DFT results

When Cu3Ag3Zn2 (#38) is calculated with DFT (r2SCAN), the colour CIELAB (L*) is 93, the colour CIELAB (a*) is -1, the colour CIELAB (b*) is 16 and the colour CIELAB (C*) is 16. We ran DFT (r2SCAN) on Ni2RhCu5 (#55) and found that its resistivity times mean free path along worst axis is 16.4 ×10⁻¹⁶ Ω m².